{"formula": "baddeleyite-type hafnium(IV) oxide", "case": "N–Si complex (N_O–Si_Hf), charge 0, spin 1/2, on the O site with 4 Hf at a mean 2.20 Å, about C1 symmetry, nucleus: Hf with 6 O at 2.03 to 2.23 Å and 1 N at 2.44 Å, 2.44 Å from the atom with the most spin", "xc": "PBEsol on HSE06 geometries", "remark": "this charge is never the stable one; the isotropic part lacks core polarization", "isotropic ¹⁷⁷Hf hyperfine coupling a [MHz]": 0.02, "axial ¹⁷⁷Hf hyperfine coupling b (A∥ = a + 2b) [MHz]": 2.74}